Calculated properties

| compound | space group | method | result |
|---|---|---|---|
| monoclinic C12H18N2S4 | P2_1/c | r²SCAN+rVV10 | dNN(C–H) 1.09 Å; dNN(C–N) 1.26 Å; dNN(C–S) 1.77 Å |
| orthorhombic InRbH2 | Pnma | r2SCAN | dNN(In–H) 1.82 Å; dNN(Rb–H) 2.95 Å |
| rhombohedral EuKRb2Cl6 | R-3m | r²SCAN+rVV10 | dNN(Eu–Cl) 2.67 Å; dNN(K–Cl) 3.00 Å; dNN(Rb–Cl) 3.38 Å |
| monoclinic PtSe2Cl2 | C2/m | r²SCAN+rVV10 | dNN(Pt–Cl) 2.33 Å; minimum Se–Se interatomic distance 2.39 Å |
| orthorhombic C4H4IN3 | Cmce | r²SCAN+rVV10 | dNN(H–N) 1.02 Å; dNN(C–H) 1.09 Å; dNN(C–N) 1.33 Å; minimum C–C interatomic distance 1.39 Å; dNN(C–I) 2.09 Å |
| orthorhombic Ga4AgPdY2 | Amm2 | r2SCAN | minimum Ga–Ga interatomic distance 2.53 Å; dNN(Pd–Ga) 2.67 Å; dNN(Ag–Ga) 2.70 Å; dNN(Y–Pd) 2.97 Å; dNN(Y–Ag) 3.00 Å |
| Ti5TaIr2 | P-4m2 | r2SCAN | dNN(Ti–Ta) 2.50 Å; minimum Ti–Ti interatomic distance 2.51 Å; dNN(Ti–Ir) 2.80 Å |
| orthorhombic Fe4YB2 | Cmmm | r2SCAN | dNN(Fe–B) 2.14 Å; dNN(Y–B) 2.71 Å |
| BiTiNbO6 | P-31c | r2SCAN | dNN(Ti–O) 1.96 Å; dNN(Nb–O) 1.99 Å; dNN(Bi–O) 2.38 Å |
| cubic SnCuIrZr | F-43m | r2SCAN | dNN(Ir–Sn) 2.80 Å; dNN(Zr–Cu) 2.80 Å; dNN(Zr–Ir) 2.80 Å |
| K2HgPt(CN)6·2H2O | P21/c | r²SCAN+rVV10 | dNN(O–H) 0.97 Å; dNN(C–N) 1.16 Å; dNN(Pt–C) 1.97 Å; dNN(Hg–C) 2.03 Å; dNN(K–O) 2.70 Å |
| tetragonal Al2Pd5Ca3 | P4/mbm | r2SCAN | dNN(Pd–Al) 2.48 Å; dNN(Ca–Al) 2.99 Å; dNN(Ca–Pd) 3.02 Å |
| orthorhombic CuAgRb2Cl4 | Fddd | r²SCAN+rVV10 | dNN(Cu–Cl) 2.39 Å; dNN(Ag–Cl) 2.54 Å; dNN(Rb–Cl) 3.21 Å |
| monoclinic Ir2RhLa4 | C2/m | r2SCAN | dNN(La–Ir) 2.81 Å; dNN(La–Rh) 2.95 Å |
| orthorhombic V4Y3PrO16 | C222 | r2SCAN | dNN(V–O) 1.70 Å; dNN(Y–O) 2.29 Å; dNN(Pr–O) 2.41 Å |
| tetragonal PdLa4Ge2 | I-42d | r2SCAN | dNN(La–Pd) 2.96 Å; dNN(La–Ge) 3.05 Å |
| orthorhombic AuCs4Br3 | Cmmm | r²SCAN+rVV10 | dNN(Cs–Au) 3.59 Å; dNN(Cs–Br) 3.60 Å |
| La6SbAs3P2 | C2/m | r²SCAN+rVV10 | dNN(La–As) 3.03 Å; dNN(La–P) 3.03 Å; dNN(La–Sb) 3.17 Å |
| monoclinic Nb4MgSe8 | C2/m | r2SCAN | dNN(Nb–Se) 2.54 Å; dNN(Mg–Se) 2.66 Å |
| rhombohedral Rb4FrI5 | R-3m | r²SCAN+rVV10 | dNN(Rb–I) 3.66 Å; dNN(Fr–I) 3.88 Å |
| orthorhombic Pu2NCl3 | Iba2 | r²SCAN+U | dNN(Pu–N) 2.25 Å; dNN(Pu–Cl) 2.83 Å |
| monoclinic Ni3Si4 | C2/m | r2SCAN | dNN(Ni–Si) 2.28 Å |
| hexagonal Ni3Mn | P6_3/mmc | r2SCAN | minimum Ni–Ni interatomic distance 2.46 Å; dNN(Mn–Ni) 2.52 Å |
| Sr11Al4Sn3 | Fm-3m | r2SCAN | minimum Al–Al interatomic distance 2.71 Å; dNN(Sr–Al) 3.47 Å; dNN(Sr–Sn) 3.52 Å; minimum Sr–Sr interatomic distance 3.88 Å |